Calculated properties

* C18H12O14Y2 (space group P-1): r2SCAN+rVV10 44 component of the elastic stiffness tensor in Voigt notation 9.7 GPa, 55 component of the elastic stiffness tensor in Voigt notation 14.1 GPa, 66 component of the elastic stiffness tensor in Voigt notation 21.9 GPa, 14 component of the elastic stiffness tensor in Voigt notation 5.9 GPa, 15 component of the elastic stiffness tensor in Voigt notation -6.7 GPa, 16 component of the elastic stiffness tensor in Voigt notation -13.9 GPa